* rutile-phase TiO2 containing 1 La and 1 P in place of Ti atoms per 8 formula units, lowest arrangement found, stress-free, space group P1, the ideal rutile cell's axes a ≤ b: DFT-LDA (remark: not checked against measurements; the rutile cell is partly reconstructed; undoped rutile TiO2 comes out much too soft; includes local shifts around the defects) average Ti polar off-centering along a 0.028 angstrom, average Ti polar off-centering along b 0.057 angstrom, mean Ti polar displacement along the c axis 0.070 angstrom, ionic polarization calculated from formal charges 49.6 μC cm⁻²
* 8-formula-unit SrTiO3 perovskite supercell with 1 Cd substituted for Sr, stress-free, space group C2, pseudocubic axes a ≤ b ≤ c: DFT (PBEsol) (remark: not checked against measurements; functionals disagree on whether it's polar; omits the quantum motion that keeps real SrTiO3 non-polar; includes local shifts around the defects) average Ti polar off-centering along a 0.000 angstrom, average Ti polar off-centering along b 0.058 angstrom, mean Ti polar displacement along the c axis 0.058 angstrom